Computed values

crystal, symmetry, case, theory, remark, result
Si, "Fd-3m, No. 227", "Sn substituting for Si at the 30° Shockley partial, Burgers vector 1/6⟨112⟩, line along ⟨110⟩, glide plane (111), core structure: glide set, with its core atoms paired along the line, one defect per 15.4 Å of line", HSE06 on r2SCAN geometries, the same calculation in r2SCAN missed its lab check, "binding energy to the dislocation (positive if they attract, charge 0) 0.33 eV"
As1 Ga1, "F-43m, No. 216", "Fe substituting for Ga at the As core of a 30° Shockley partial, Burgers vector 1/6⟨112⟩, line along ⟨110⟩, glide plane (111), core structure: glide set, with its core atoms paired along the line, one defect per 16.0 Å of line", HSE06 on r2SCAN geometries, "the same calculation in r2SCAN missed its lab check in Si; includes the potential of a charged line, which depends on the cell", "binding energy to the dislocation (positive if they attract, Fermi level 0.12 eV above the valence band) 0.34 eV; binding energy to the dislocation (positive if they attract, Fermi level 0.93 eV above the valence band) 0.54 eV"
Mo, Im-3m, "Hf on Mo's site at the 1/2⟨111⟩ screw dislocation, Burgers vector 1/2⟨111⟩, line along ⟨111⟩, one defect per 8.1 Å of line", RPBE on PBEsol geometries, the same calculation in r2SCAN missed its lab check in other metals, binding energy to the dislocation (positive if they attract) 0.09 eV
Ga1 N1, "P6₃mc, No. 186", "manganese on the gallium sublattice at a threading edge dislocation with b = 1/3⟨11-20⟩, Burgers vector 1/3⟨11-20⟩, line along [0001], glide plane (1-100), core structure: 5/7 ring, one defect per 10.4 Å of line", r²SCAN, this method missed its lab check in Si, "binding energy to the dislocation (positive if they attract, Fermi level 1.14 eV above the valence band) 1.32 eV; binding energy to the dislocation (positive if they attract, Fermi level 1.99 eV above the valence band) 0.89 eV"